- Cd<sub>3</sub>BiClI<sub>2</sub> (Pm): MACE-MPA-0 (machine-learned potential) (remark: doubtful: it relaxed to a cell whose proportions differ from the given one's by over 8%) frequency of the lowest Γ-point optical mode (negative values denote imaginary frequencies) 15.32 cm⁻¹
- W3TaN4 (Pm): SG4 theoretical electronic band gap 0.0 eV